orthorhombic sulfur (Cmcm), P = 3 GPa | r2SCAN+D3(BJ) (remark: doubtful) | hole mass (harmonic mean over directions): 0.451 m_e
trigonal In4Ga2Se5S (P3m1), P = 4 GPa | r2SCAN+D3(BJ) | hole mass (harmonic mean over directions): 0.237 m_e
orthorhombic SrPb4Se4S (Immm) | DFT (PBEsol) | hole mass (harmonic mean over directions): 0.164 m_e
monoclinic C2N4O4Se3 (C2/c) | r2SCAN+D3(BJ) | hole mass (harmonic mean over directions): 3.539 m_e
monoclinic LiLu2NbO6 (P21/c), (010) in-plane biaxial strain of +1.6% | r2SCAN+SOC (remark: doubtful) | hole mass (harmonic mean over directions): 2.791 m_e
trigonal BaRhO6I (P312), P = 5 GPa | r2SCAN meta-GGA (remark: doubtful: two programs disagree under PBEsol) | hole mass (harmonic mean over directions): 3.956 m_e
monoclinic C6H18SSi2 (C2/c), P = 4 GPa | EV93 (remark: doubtful) | hole mass (harmonic mean over directions): 3.882 m_e
monoclinic C8H6Te2 (P21/c) | rVV10 (remark: doubtful) | hole mass (harmonic mean over directions): 1.041 m_e
ilmenite-type MgGeO3 (R-3) | mBJ | hole mass (harmonic mean over directions): 2.347 m_e
cubic RaCaScBiO6 (F-43m) | LAK (remark: doubtful) | hole mass (harmonic mean over directions): 1.299 m_e
orthorhombic GaB3N4 (Imm2), P = 6 GPa | r2SCAN+D3(BJ) (remark: doubtful) | hole mass (harmonic mean over directions): 0.744 m_e
rhombohedral C4F6 (R-3m), P = 4.5 GPa | r2SCAN+D3(BJ) (remark: doubtful) | hole mass (harmonic mean over directions): 5.199 m_e